diamond cubic Si (Fd-3m), N on Si's site next to Sn on Si's site, charge 0, spin 1/2, about C3v symmetry, nucleus: Si with 4 Si at 2.35 to 2.36 Å, 7.78 Å from the atom with the most spin, mean of 3 alike; DD-PBE0 on HSE06 geometries; net spin within the atom's Voronoi cell: 0.007 electrons